Computed values

formula, space group, system, method, remark, result
LuRuB₂, Pnma, r2SCAN-optimized geometry with lattice parameters b < a < c, LAK, -, "ballistic-limit conductance per cross-sectional area, current crossing the (111) plane 0.341 ×10¹⁵ S/m²"
Y₂B₃C₂, Cmmm, "structure optimized with r2SCAN, axes chosen so that b > c > a", r²SCAN+SOC, -, "ballistic-limit conductance per cross-sectional area, current crossing the (111) plane 0.498 ×10¹⁵ S/m²"
B2 LuMg, Pm-3m, structure optimized with r2SCAN, LAK, -, "ballistic-limit conductance per cross-sectional area, current crossing the (001) plane 0.621 ×10¹⁵ S/m²; ballistic-limit conductance per cross-sectional area, current crossing the (110) plane 0.675 ×10¹⁵ S/m²; ballistic-limit conductance per cross-sectional area, current crossing the (111) plane 0.662 ×10¹⁵ S/m²"
Ni₂NbAl, Fm-3m, structure optimized with r2SCAN, r²SCAN+SOC, the lattice has imaginary phonons at 295 K in one or more functionals, "ballistic-limit conductance per cross-sectional area, current crossing the (001) plane 0.565 ×10¹⁵ S/m²; ballistic-limit conductance per cross-sectional area, current crossing the (110) plane 0.595 ×10¹⁵ S/m²; ballistic-limit conductance per cross-sectional area, current crossing the (111) plane 0.620 ×10¹⁵ S/m²"
LiRhSn₄, I4/mcm, structure optimized with r2SCAN, LAK, -, "ballistic-limit conductance per cross-sectional area, current crossing the (001) plane 0.302 ×10¹⁵ S/m²; ballistic-limit conductance per cross-sectional area, current crossing the (100) plane 0.137 ×10¹⁵ S/m²; ballistic-limit conductance per cross-sectional area, current crossing the (110) plane 0.137 ×10¹⁵ S/m²; ballistic-limit conductance per cross-sectional area, current crossing the (101) plane 0.213 ×10¹⁵ S/m²; ballistic-limit conductance per cross-sectional area, current crossing the (111) plane 0.191 ×10¹⁵ S/m²"
Ti₂Rh, I4/mmm, structure optimized with r2SCAN, r²SCAN+SOC, -, "ballistic-limit conductance per cross-sectional area, current crossing the (001) plane 0.402 ×10¹⁵ S/m²; ballistic-limit conductance per cross-sectional area, current crossing the (100) plane 0.584 ×10¹⁵ S/m²; ballistic-limit conductance per cross-sectional area, current crossing the (110) plane 0.508 ×10¹⁵ S/m²; ballistic-limit conductance per cross-sectional area, current crossing the (101) plane 0.564 ×10¹⁵ S/m²; ballistic-limit conductance per cross-sectional area, current crossing the (111) plane 0.511 ×10¹⁵ S/m²"
NbReSi, Ima2, "r²SCAN geometry, c < a < b setting", r²SCAN+SOC, -, "ballistic-limit conductance per cross-sectional area, current crossing the (001) plane 0.157 ×10¹⁵ S/m²; ballistic-limit conductance per cross-sectional area, current crossing the (100) plane 0.210 ×10¹⁵ S/m²; ballistic-limit conductance per cross-sectional area, current crossing the (010) plane 0.187 ×10¹⁵ S/m²; ballistic-limit conductance per cross-sectional area, current crossing the (110) plane 0.206 ×10¹⁵ S/m²; ballistic-limit conductance per cross-sectional area, current crossing the (101) plane 0.199 ×10¹⁵ S/m²; ballistic-limit conductance per cross-sectional area, current crossing the (011) plane 0.172 ×10¹⁵ S/m²"
NiPdP, P-62m, r2SCAN structure, LAK, -, "ballistic-limit conductance per cross-sectional area, current crossing the (0001) plane 0.604 ×10¹⁵ S/m²; ballistic-limit conductance per cross-sectional area, current crossing the (10-10) plane 0.560 ×10¹⁵ S/m²; ballistic-limit conductance per cross-sectional area, current crossing the (11-20) plane 0.578 ×10¹⁵ S/m²; ballistic-limit conductance per cross-sectional area, current crossing the (10-11) plane 0.584 ×10¹⁵ S/m²"
CuTe2, Pa-3, r2SCAN structure, GGA-PBEsol, -, "ballistic-limit conductance per cross-sectional area, current crossing the (001) plane 0.372 ×10¹⁵ S/m²; ballistic-limit conductance per cross-sectional area, current crossing the (110) plane 0.370 ×10¹⁵ S/m²; ballistic-limit conductance per cross-sectional area, current crossing the (111) plane 0.375 ×10¹⁵ S/m²"
Li₂RhAl, F-43m, -, HSE06 hybrid DFT, not checked against measurements, "ballistic-limit conductance per cross-sectional area, current crossing the (001) plane 0.818 ×10¹⁵ S/m²; ballistic-limit conductance per cross-sectional area, current crossing the (110) plane 0.769 ×10¹⁵ S/m²; ballistic-limit conductance per cross-sectional area, current crossing the (111) plane 0.778 ×10¹⁵ S/m²; mean ballistic G/A, averaged over all planes 0.791 ×10¹⁵ S/m²"
Li₂Sb, P-62c, structure optimized with r2SCAN, r2SCAN meta-GGA, -, "ballistic-limit conductance per cross-sectional area, current crossing the (0001) plane 0.243 ×10¹⁵ S/m²; ballistic-limit conductance per cross-sectional area, current crossing the (10-10) plane 0.0361 ×10¹⁵ S/m²; ballistic-limit conductance per cross-sectional area, current crossing the (11-20) plane 0.0370 ×10¹⁵ S/m²; ballistic-limit conductance per cross-sectional area, current crossing the (10-11) plane 0.181 ×10¹⁵ S/m²"
C15 LuNi₂, -, structure optimized with r2SCAN, LAK, -, "ballistic-limit conductance per cross-sectional area, current crossing the (001) plane 0.522 ×10¹⁵ S/m²; ballistic-limit conductance per cross-sectional area, current crossing the (110) plane 0.544 ×10¹⁵ S/m²; ballistic-limit conductance per cross-sectional area, current crossing the (111) plane 0.553 ×10¹⁵ S/m²"